DFT results

Crystal  Symmetry  Case  Functional  Remark  Result
monoclinic Ga₂O₃  -  Ge–vacancy defect pair (Ge_Ga–V_Ga), charge -1, spin 1/2, on the Ga site with 4 O at a mean 1.84 Å and the Ga site with 4 O at a mean 1.84 Å, about Cs symmetry, nucleus: Ga with 6 O at 1.91 to 2.05 Å, 2.05 Å from the atom with the most spin, mean of 2 alike  DD-PBE0 on HSE06 geometries  this charge is never the stable one  ⁶⁹Ga quadrupole coupling constant 11.8 MHz; local spin population from Voronoi analysis -0.005 electrons
wurtzite GaN  P6₃mc  antisite N on the Ga sublattice (N_Ga), charge +1, spin 1/2, about C3v symmetry, nucleus: Ga with 4 N at 1.91 to 2.04 Å, 2.91 Å from the atom with the most spin, mean of 3 alike  HSE06 hybrid DFT  -  ⁶⁹Ga quadrupole coupling constant 28.1 MHz; quadrupole asymmetry parameter 0.20; local spin population from Voronoi analysis 0.016 electrons; s contribution to the site's PAW-sphere spin magnetisation 0.004 electrons; p-projected spin magnetization within the atom's PAW sphere 0.012 electrons; atomic d spin population ρd (PAW sphere) 0.003 electrons
InGaZnO4  P2/m  Mg on Zn's site next to interstitial F, Ga and Zn ordered in rows, charge 0, spin 1/2, about C1 symmetry, nucleus: Ga with 5 O at 1.88 to 2.12 Å, 3.55 Å from the atom with the most spin  PBEsol on HSE06 geometries  a lower, rearranged state exists; the sign means little, as η is near 1  ⁶⁹Ga quadrupole coupling constant -4.38 MHz